First-principles data

binary-encounter-Bethe (BEB) theory on G0W0 levels//ωB97X-D3(BJ) predicts that gaseous Zn(OH)(Me-amd) (name: (N,N'-dimethylacetamidinato)(hydroxo)zinc) (remark: not checked against measurements) has an electron energy at the peak of the ionization cross section of 86 eV.